Calculated properties

Compound & Symmetry & System & observed & Theory & Theoretical band gap [eV] \\
\hline
Li$_{2}$NiFeO$_{4}$ & I$\bar{4}$m2 & - & - & PBEsol & 0.0 \\
MnCoPt$_{3}$Ni$_{3}$ & P$\bar{4}$m2 & -2.25% biaxial strain in the (001) plane, other dimensions held & - & WC & 0.0 \\
hcp aluminum & P6$_{3}$/mmc & -2.4% biaxial strain in the (0001) plane & unstrained Al (Fm-3m): band gap 0 eV (a metal, no gap) & PBEsol & 0.0 \\
TeSe$_{5}$ & P1 & -1% uniaxial strain along [001] & - & PBE & 0.3 \\
titanium orthosilicate & F$\bar{4}$3m & on the lattice of HfSiO4 & - & r2SCAN & 4.0 \\
Li3Bi & P63/mmc & - & Li3Bi (Fm-3m): band gap 0.7 eV (thermal gap) & PW91 & 0.5 \\
MgBi2TiO6 & R-3 & - & - & GW (G₀W₀@PBE) & 3.7 \\
CuBiO$_{2}$ & P4mm & at 4 GPa & - & PBE & 0.0 \\
MgZnO2 & P-4m2 & - & Mg0.5Zn0.5O (alloy): band gap 4.5 eV (film, metastable solid solution) & HSE06@PBE & 3.6 \\
NaLaTi2O6 & P4/mmm & - & - & PBE & 1.9 \\
elpasolite Rb$_{2}$KScF$_{6}$ & Fm$\bar{3}$m & - & - & r2SCAN & 7.5 \\
Sc$_{3}$Al & P6$_{3}$/mmc & - & - & PBE & 0.0 \\